Crystal & Space group & Case & Theory & Remark & Result \\
\hline
amorphous Ga-Zn-O with Ga:Zn = 2:1 & - & hydroxyl's O at interstitial H (charge -1; with two electrons trapped on metals) & LAK on r2SCAN geometries & such values missed their lab check; a learned potential made the glass; most sites include a lasting rearrangement of the glass; most sites are probably less stable than at charge +1 & size of the quadrupole coupling C_Q of ¹⁷O (mean over 6 sites) 5.21 MHz; size of the quadrupole coupling C_Q of ¹⁷O (lowest of 6 sites) 3.19 MHz; size of the quadrupole coupling C_Q of ¹⁷O (highest of 6 sites) 6.59 MHz; scatter (1σ) of the size of the quadrupole coupling C_Q of ¹⁷O (over 6 sites) 1.41 MHz \\
non-crystalline SiO2 with 4.1 surface OH groups per square nanometer & - & reaction O-H* + SiH2I2 → O-SiH2I* + HI, 1.45 nm² supercell, gas pressure 10 Pa & transition-state theory on HSE06-D3(BJ)//r2SCAN+rVV10 & r2SCAN+rVV10 missed its lab check on sticking probabilities; one patch of a glass that a learned potential made; the slab has a lower form & Arrhenius activation energy of the reaction from the adsorbed state (250 °C) 1.00 eV; log10 of the rate constant of the reaction from the adsorbed state in s⁻¹ (250 °C) 1.9; log10 of the reverse rate constant in s⁻¹ (250 °C) 3.1; log10 of the reaction probability per collision (250 °C) -6.6 \\
ZnO & - & interstitial C (C_i) & r2SCAN with HSE06 band edges & a lower state may be missing; a further charge may be stable & highest stable charge 4 e; lowest stable charge 0.00 e \\
single gas-phase pair of neutral Al and Bi atoms & - & energy: CM frame, scattering: classical, potential: repulsive part, state: lowest found & scalar-relativistic LDA & not checked against measurements & momentum-transfer cross section (at 100 eV) 4.17 Å²; momentum-transfer cross section (at 300 eV) 2.57 Å²; momentum-transfer cross section (at 1000 eV) 1.35 Å²; momentum-transfer cross section (at 3000 eV) 0.674 Å² \\
gas-phase reaction AlBr3(NHMe2) → AlBr3 + HNMe2 & - & - & a collision-limit estimate on ωB97M-V//PBE0-D3(BJ) & not checked against measurements & log10 of an upper bound on the high-pressure rate constant in s⁻¹ (200 °C) -0.8; log10 of an upper bound on the high-pressure rate constant in s⁻¹ (300 °C) 2.6; log10 of an upper bound on the high-pressure rate constant in s⁻¹ (400 °C) 5.0 \\
gas-phase electron-impact dissociative ionization (CuI)2 + e⁻ → CuI⁺ + CuI + 2e⁻ & - & - & PBE0-D3(BJ)//ωB97X-D3(BJ) & not checked against measurements; includes a large, rough spin-orbit shift & thermochemical threshold energy at 0 K 11.19 eV \\
BN & F-43m & Ru migration by the interstitial mechanism, path: the lowest for long-range travel, charge +1 & HSE06 & a rival form or path lies close; not checked against measurements & migration volume (positive if pressure raises the barrier) -1.0 Å³; slope of the migration barrier with tensile biaxial strain in the (001) plane (minimum over orientations) -1 meV/%; slope of the migration barrier with tensile biaxial strain in the (001) plane (maximum over orientations) 103 meV/%; slope of the migration barrier with tensile strain under uniaxial stress along [110] (minimum over orientations) -145 meV/%; slope of the migration barrier with tensile strain under uniaxial stress along [110] (maximum over orientations) 162 meV/% \\
4H-SiC & P63mc & S on Si's site, on the quasi-cubic site of Si, net spin 0 μB at charge 0 and 1 μB at charge -1, in a metastable form at charge 0 & HISS & such values missed their lab check & emission width at 0 K (hole capture at charge -1) 0.50 eV \\
Y-Ta co-doped m-ZrO2 (P21/c), 6.25 cat% Y and 6.25 cat% Ta & - & stress-free, Zr28Y2Ta2O64 SQS supercell, one configuration & r2SCAN+rVV10 & - & mean Bader charge of Y 2.24 e; mean Bader charge of Zr 2.68 e; mean Bader charge of Ta 3.03 e; mean Bader charge of O -1.34 e \\
clean (110) facet of W & - & reaction Hf(NEtMe)4 → C12H31HfN4* + H* (by C-H scission; Hf(NEtMe)4 = tetrakis(ethylmethylamido)hafnium) at a full inhibitor layer of pyridine (bound by pyridine → C5H4N* + ½ H2; 4.7 per nm²), 1.48 nm² supercell, gas pressure 10 Pa & transition-state theory on rev-vdW-DF2//r2SCAN+rVV10 & not checked against measurements; an unconfirmed saddle; the inhibitors move aside, over an unknown barrier; with estimated vibrations & Arrhenius activation energy of the reaction from the adsorbed state (250 °C) 1.99 eV; log10 of the rate constant of the reaction from the adsorbed state in s⁻¹ (250 °C) -9.7; log10 of the reverse rate constant in s⁻¹ (250 °C) 4.9; log10 of the reaction probability per collision (250 °C) -25.3 \\
tetragonal PbTiO3 & - & substitutional Y impurity at the Pb site (Y_Pb) & HSE06 & this method missed its lab check on levels & emission width at 300 K (hole capture at charge 0) 0.64 eV \\
gas-phase reaction cyclo[CH2CH2CH2CH2CH2CH2CHCH] → cyclo[CH2CH2CH2CH2CHCHCHCH] + H2 & - & - & transition-state theory on ωB97M-V//PBE0-D3(BJ) with Lindemann falloff & this method missed its lab check on main-group rates & log10 of the rate constant in s⁻¹ (300 °C, in 100 Pa of N2) -12.7 \\